First-principles data

NbRuSi (P4/nmm, #129) by PBEsol => basal-plane ρλ 9.089 10⁻¹⁶ Ω m², ρλ along the c-axis 19.94 10⁻¹⁶ Ω m², Voigt-Reuss-Hill Poisson ratio ν$_{VRH}$ 0.322, longitudinal wave velocity of the polycrystalline aggregate 6.382 km/s, aggregate shear-wave velocity V$_S$ 3.269 km/s, θ$_D$^el 442.4 K